Simulation summary

| crystal | space group | theory | formation energy [eV per atom] |
|---|---|---|---|
| LiZn8Zr9N18 | P3m1 | r2SCAN | -1.1 |
| Ta7BiAgK7O24 | #160 | r2SCANh | -2.6 |
| defect chalcopyrite Ga2CdS4 | #82 | r2SCAN | -0.8 |
| ZnMg4O5 | #12 | r2SCAN | -2.7 |
| Ga11ZnHf4 | #99 | r2SCAN | -0.4 |
| ReW3Hf2 | #166 | r2SCAN | -0.3 |
| Bi7Ba5O18 | #1 | r2SCAN | -1.8 |
| CsRbNi9In11 | P-3m1 | r2SCAN+rVV10 | -0.2 |
| CsTa28Nb16Sb8 | P4/mmm | r2SCAN | -0.1 |
| Ag12Cd6Sn4TaMoTe12Se12 | C2 | r2SCAN+rVV10 | -0.3 |
| Al2Y6N | #225 | r2SCAN+rVV10 | -0.6 |
| Al39Ti19Zr2 | #47 | r2SCAN | -0.5 |